Calculated properties

Formula; Method; Remark; Substitutional magnesium energy relative to the most stable magnesium state there [eV]; Energy difference between the substitutional Mg–vacancy pair on Ru sites and the most stable state of Mg there [eV]
magnesium diffusion along the (11-22)[1-100] symmetric tilt grain boundary in hexagonal close-packed ruthenium; PBEsol; the same calculation in r2SCAN missed its lab check; 0.00; 2.05